First-principles data

BRh6Ta2 in Fm-3m by r2SCAN => interband ε2 (0.5 eV) 33, interband ε2 (0.75 eV) 44, interband ε2 (1 eV) 43, interband ε2 (1.25 eV) 26, interband ε2 (1.5 eV) 18, interband ε2 (2 eV) 20
B6La3Ru8 in Fmmm by r2SCAN => interband ε2 (0.5 eV) 87, interband ε2 (0.75 eV) 65, interband ε2 (1 eV) 53, interband ε2 (1.25 eV) 33, interband ε2 (1.5 eV) 19, interband ε2 (2 eV) 13
InMg2Zn2 in P4/mbm by r2SCAN => interband ε2 (0.5 eV) 41, interband ε2 (0.75 eV) 25, interband ε2 (1 eV) 52, interband ε2 (1.25 eV) 83, interband ε2 (1.5 eV) 43, interband ε2 (2 eV) 15
Sc5Pd2As in I4/mcm by r2SCAN => interband ε2 (0.5 eV) 63, interband ε2 (0.75 eV) 56, interband ε2 (1 eV) 41, interband ε2 (1.25 eV) 30, interband ε2 (1.5 eV) 22, interband ε2 (2 eV) 11
niobium trisulfide in P21/m by r2SCAN+rVV10 => interband ε2 (3 eV) 4.6, interband ε2 (5 eV) 15
Ag4F12K3 in Im-3 by r2SCAN => interband ε2 (3 eV) 0.22, interband ε2 (5 eV) 0.07
AlIrY2 in P21/m by r2SCAN => interband ε2 (3 eV) 9.7, interband ε2 (5 eV) 6.0
CaInPt4 in F-43m by r2SCAN => interband ε2 (0.5 eV) 54, interband ε2 (0.75 eV) 74, interband ε2 (1 eV) 34, interband ε2 (1.25 eV) 30, interband ε2 (1.5 eV) 20, interband ε2 (2 eV) 29